First-principles data

TiSi2 (#70), freestanding 1.24 nm thick membrane with (111) surface orientation, made, with a the shortest axis and c the longest, 20 atomic layers, both faces Si-terminated and cut 0.28 Å above the next Si layer, with 4.4 F atoms/nm² adsorbed in an ordered layer on the top face, 300 K, current along [1-10]
functional: RPBE on rescaled r2SCAN geometries
remark: not checked against measurements; for the clean film: partly reconstructed from the ideal cut
ratio to the clean film's ballistic conductance (along the same crystal direction): 0.925